Q: What does harmonic transition-state theory on r²SCAN+rVV10//rev-vdW-DF2 give for the reaction CNH* → NH* + C* on Al/Cu-terminated θ-CuAl2(101) (remark: the same calculation in rev-vdW-DF2 missed its lab check on barriers)?
A: The log10 k$_{f}$(200 °C) in s⁻¹ is 4.7, the log10 k$_{f}$(300 °C) in s⁻¹ is 6.2 and the log10 k$_{f}$(400 °C) in s⁻¹ is 7.2.

Q: What does r²SCAN+rVV10 give for a surface F atom (bonded to Al; 0.1 Å below the adsorbate-free surface's top heavy atom; one of 4 alike) beside intact adsorbed PH3 on AlN(0001), with three F for every four top Al atoms (coverage 1.00 per nm²) (remark: the slab has an unscreened polarization field; a bond of the surface opens)?
A: The length of the F–Al bond is 1.66 Å.

Task: estimate the RPBE//r²SCAN+rVV10 result for the reaction O-H* + SnI4 → O-SnI3* + HI (first ligand exchange) on (-111) surface of monoclinic HfO$_{2}$, hydroxylated with 2.3 terminal and 2.3 bridging OH per nm² (cell area 1.31 nm²) (remark: r2SCAN+rVV10 missed its lab check on barriers).
Answer: activation barrier, largest rise from a minimum to a saddle 0.92 eV, E(TS) − E(separated reactants) 1.41 eV, ΔE‡_rev (from an intermediate) 0.65 eV and maximum rise in energy from any state to a later one on the full reaction and desorption profile 1.41 eV

Task: estimate the HSE06 on r²SCAN geometries result for an O atom (bonded to 2 In and 2 Ga; 3.97 Å from the defect) at interstitial H (charge -1; as a hydroxyl; nearest metals In at 2.5 Å, In at 2.6 Å, Ga at 2.6 Å, In at 2.6 Å and In at 2.8 Å) in a-In–Ga–Zn–O with cation ratio In:Ga:Zn = 3:2:1 (remark: such values missed their lab check; a learned potential made the glass; it may ionize in a larger cell; metals trap two of the electrons, and in HSE06 such forms are almost never as stable as charge +1).
Answer: oxygen-17 quadrupolar coupling C_Q 2.35 MHz

Q: What does HSE06 give for Mn replacing Ti in rutile (titanium dioxide) (charge -2, spin 5/2, about D2h symmetry, nucleus: Mn with 6 O at 2.07 to 2.11 Å, part of the defect and with the most spin) (remark: transition-metal guests' couplings missed their lab check; the orbital term is left out, and may be large)?
A: The ⁵⁵Mn Fermi contact parameter is -155 MHz and the ⁵⁵Mn dipolar HFC constant (A∥ − A$_{iso}$)/2 is 0.86 MHz.

Q: What does HISS give for a complex of Al replacing Zn and a Zn vacancy in IGZO (InGaZnO$_{4}$) in No. 10 (ordered cation arrangement, net magnetization 1 μB (q = +2), 0 μB (q = +1)) (remark: one charge is never the lowest (negative U))?
A: The total mass-weighted distortion ΔQ (+2/+1) is 3.10 amu^½ Å and the ΔR$_{max}$ between charge states +2 and +1 is 0.26 Å.

Q: What does ωB97M-V//ωB97X-D3(BJ) give for the encounter complex of ZrF$_{4}$ and (CH$_{3}$)$_{3}$CNH$_{2}$ in the gas-phase protolysis yielding Zr((CH$_{3}$)$_{3}$CNH)F$_{3}$ and HF (singlet state) (remark: not checked against measurements)?
A: The enthalpy at 298 K with respect to the infinitely separated reactants is -105.4 kJ/mol.

Task: estimate the r²SCAN+rVV10 result for a Pca2_1 ZrO$_{2}$ (100) slab in vacuum (6 cation layers) (polar axis c, 1×2 cell, bare, doped with 1 Y for Zr and 1 interstitial H per 51 Å² cell, dopants in the middle layers) (remark: not checked against measurements; the doped film is only metastable).
Answer: Y substitution energy, bixbyite Y$_{2}$O$_{3}$ and H$_{2}$O in, monoclinic ZrO$_{2}$ out 0.182 eV per Y and absolute difference in vacuum-level step between the doped and undoped films 0.35 eV

Task: estimate the r²SCAN on HSE06 geometries result for Au in an interstitial position in 4H-silicon carbide (4H polytype, charge 0, spin 1/2, about C1 symmetry, nucleus: Si with 2 C at 1.79 to 1.83 Å, 1 Au at 2.15 Å and 2 Si at 2.45 to 2.49 Å, with the most spin) (remark: this charge is never the stable one).
Answer: spin-up minus spin-down electron count in the atom's Voronoi cell 0.361 electrons

Q: What does r²SCAN give for Al on Si's site next to As on Si's site in alpha-quartz SiO2 in P3221 (in its lowest form at each charge) (remark: the pair may not be bound; not checked against measurements)?
A: The lowest principal value of the elastic dipole tensor for q = -2, E$_{F}$ = E$_{VBM}$ (positive = expansive) is -1.0 eV, the elastic dipole tensor, middle principal component, q = -2, E$_{F}$ at VBM, positive if the defect expands the lattice is 4.2 eV and the highest principal component of the elastic dipole tensor, P$_{max}$ (charge state -2, Fermi level at the valence band maximum, positive for expansion of the host) is 15.8 eV.

Q: What does r²SCAN give for O-deficient site (V_O) with 2 F added, close to the monoclinic HfO$_{2}$(001)/a-SiO$_{2}$ interface (located in the monoclinic-phase HfO$_{2}$, 2.5 Å off interface #1) (remark: one site in one model; the same calculation in HSE06 missed its lab check)?
A: The (+1/0) charge transition level above the VBM of monoclinic HfO$_{2}$ is 0.37 eV.

Q: What does LC-ωPBE-D3(BJ)/SMD//B3LYP-D4 give for the aqueous cleavage of the Si-Ge bond of Si(OH)3-GeH3 (a cluster model of SiGe) by water (helped by NH3) (3 further explicit waters, etchant at 1 mol/L, an alternative to the lowest path found, associative path) (remark: this method missed its lab check; ωB97M-V's barriers for Ge and SiGe are far above those from measured etch rates)?
A: The Gibbs free energy barrier at 25 °C (largest rise from the reactants or any preceding minimum) is 59.8 kJ/mol.

Q: What does r²SCAN give for an O atom (bonded to 1 Ga and 3 Zn; 3.20 Å from the defect) at an O vacancy (charge +2; the missing O was bonded to 1 Ga and 3 Zn; nearest metals Zn at 2.1 Å, Zn at 2.3 Å, Zn at 2.5 Å, Ga at 3.1 Å and Zn at 3.3 Å) in a-Ga-Zn-O (cation ratio Ga:Zn = 1:2) (remark: not checked against measurements; a learned potential made the glass; includes a lasting rearrangement of the glass; without the cell's charged background, about 0.2 eV higher per unit of positive charge; with the core hole its sign may differ)?
A: The O 1s binding energy shift without final-state effects, relative to the O average in the defect-free film is 0.22 eV and the initial-state O 1s core-level binding energy shift relative to the same atom in the defect-free structure is 0.18 eV.

Q: What does r²SCAN give for a Zn atom (bonded to 4 O; 3.62 Å from the defect) at an O vacancy (charge +2; the missing O was bonded to 4 Zn; nearest metals Zn at 1.5 Å, Zn at 1.9 Å, Zn at 2.8 Å, Zn at 2.9 Å and Zn at 3.0 Å) in amorphous In-Zn oxide (In:Zn = 1:3) (remark: such values missed their lab check; a learned potential made the glass; includes a lasting rearrangement of the glass)?
A: The ⁶⁷Zn quadrupole coupling C_Q (eQV_zz/h) is -7.9 MHz and the electric-field-gradient (EFG) asymmetry η is 0.60.

Task: estimate the r²SCAN result for an O atom (neighbours Zn at 1.94 Å (which has 4 O), In at 2.14 Å (5 O), In at 2.19 Å (6 O), Zn at 2.50 Å (4 O); 2.73 Å from the defect) at interstitial H (charge -1; as H on metal; nearest metals Zn at 1.6 Å, Zn at 1.7 Å, Zn at 3.2 Å, Zn at 3.2 Å and Zn at 3.2 Å) in a-In-Zn-O (cation ratio In:Zn = 1:2) (remark: not checked against measurements; a learned potential made the glass; usually not the lowest form at this charge; without the cell's charged background, about 0.2 eV higher per unit of positive charge; with the core hole its sign may differ).
Answer: O 1s binding energy shift without final-state effects, relative to the O average in the defect-free film -0.35 eV and initial-state O 1s core-level binding energy shift relative to the same atom in the defect-free structure -0.65 eV

Task: estimate the rev-vdW-DF2 result for the band of the bend of CH bonded to two C and N (mixed with the rock of CH3 bonded to C; the lower in wavenumber of 2 such; 2 modes per cell) at the reacting site after the step SiH3(NiPr2) → SiH3* + NiPr2* on clean (0001) surface of ruthenium (1.0 nm² surface cell) (remark: not checked against measurements; the product may have lower forms).
Answer: I$_{IR}$ per cell (E ⊥ surface) 0.3 km/mol

Task: estimate the r²SCAN with semicore states result for an O atom (bonded to 1 Ga and 3 Zn at 1.84 to 2.11 Å) (the lower in coupling of 2 such) in a-Ga-Zn-O (cation ratio Ga:Zn = 1:1) (no defects, quench #7) (remark: such values missed their lab check; a learned potential made the glass).
Answer: oxygen-17 quadrupolar coupling C_Q -2.66 MHz

Q: What does LDA on r²SCAN+rVV10 geometries give for tetragonal (P4mm) PbZr$_{0.5}$Ti$_{0.5}$O$_{3}$(001) sandwiched between short-circuited Cr(001) electrodes (16 cation planes thick, ending in (Zr,Ti)O2 below and PbO above, ordered alloy, bcc Cr strained to fit the film, abrupt single-domain model, polarized away from the top interface) (remark: the same calculation in HSE06 missed its lab check; sensitive to spin; carriers spilled into the film in r2SCAN+rVV10, so barriers and fields reflect a pinned band edge, not the interface; electrons in the film probably pin an interface's barrier)?
A: The n-type SBH (polarization away from the interface) is 0.14 eV, the φ$_{Bn}$ at the interface where P points from the film into the electrode is -0.10 eV, the hole barrier Φ$_{h}$ at the interface with negative bound polarization charge is 2.20 eV and the hole barrier height for polarization directed toward the interface is 2.44 eV.

Q: What does HSE06 ΔSCF on r²SCAN geometries give for Ca on Ga's site next to F on O's site in beta-Ga2O3 in C2/m (charge 0, on the O site with 3 Ga at 1.84 to 1.94 Å and the Ga site with 6 O at 1.94 to 2.07 Å, atom: O with 2 Ga at 1.79 to 1.80 Å and 1 Ca at 2.15 Å, 2.1 Å from the defect) (remark: such values missed their lab check)?
A: The O 1s binding energy shift with respect to the corresponding site in the pristine bulk is -0.75 eV and the ΔE$_{B}$(O 1s) relative to the perfect-crystal O site average is -0.62 eV.

Task: estimate the rev-vdW-DF2 result for the reaction Co(iPr-amd)2* → Co(CH3CH(CH3)NC(CH2)NCH(CH3)CH3)(iPr-amd)* + H* on Si-terminated CoSi2(111) precovered with 2.0 N(CH3)2 per nm² (1.49 nm² cell, iPr-amd: N,N'-diisopropylacetamidinate) (remark: this method missed its lab check on clean surfaces' barriers; the clean surface was searched harder than the layer; it binds differently on the clean surface).
Answer: TS energy shift, covered minus clean surface, gas-referenced 1.56 eV

Q: What does PBEsol with a finer k-mesh on r²SCAN+rVV10 geometries give for a shorted capacitor of tetragonal (P4mm) PbTiO3 (001) between Fe(001) electrodes (17 cation planes thick, ending in TiO2, bcc Fe strained to fit the film, abrupt single-domain model) (remark: the same calculation in r2SCAN+rVV10 missed its lab check; carriers spilled into the film in r2SCAN+rVV10, so barriers and fields reflect a pinned band edge, not the interface; electrons in the film probably pin an interface's barrier; includes any change in the interface's bonding)?
A: The ferroelectric modulation of the electron barrier height (polarisation away from minus towards the electrode) is 0.54 eV.

Task: estimate the PBEsol ΔSCF on r²SCAN+rVV10 geometries result for a surface Zn atom (bonded to 3 O, and to Cl of the adsorbate; 1.5 Å below the adsorbate-free surface's top heavy atom) beside intact adsorbed SiH2Cl2 on hydroxylated (0001) surface of wurtzite ZnO with 5.6 bridging OH groups per nm² (0.92 nm⁻² coverage) (remark: its lab check passed, but had no case like this; the slab has an unscreened polarization field; the slab's own field lowers the top's lines by roughly 0.2 eV against the substrate's; at best metastable, as a reacted form is lower; a bond of the surface opens).
Answer: binding energy offset of the zinc 2p3/2 photoemission peak from the substrate's own peak 0.38 eV

Task: estimate the result of a mean-field microkinetic model on rev-vdW-DF2 (worse than guessing on published processes) for ABC-type thermal ALD of Ir on Ir(111) (A = IrH(PF$_{3}$)$_{4}$, B = CH$_{3}$CH$_{2}$I, C = H$_{2}$) (doses: 10 Pa for 2 s then 100 Pa for 10 s then 100 Pa for 10 s, with 5 s purges) (remark: this model missed its lab check; no growth of Ir; that may be false, as this functional puts deposition too far uphill).
Answer: net number of Ir atoms deposited per unit area per cycle at 400 °C 0.024 atoms/nm²

Q: What does r²SCAN with HSE06 band edges give for Pd on Zn's site in zinc-blende ZnSe in F-43m (remark: such peaks were too low in GaN)?
A: The peak emission energy E$_{em}$ for hole capture at charge -1 (if radiative) is 1.21 eV.